{"formula": "AuCuI₂", "sg": "R3m", "xc": "GGA-PBEsol", "bulk modulus [GPa]": 45}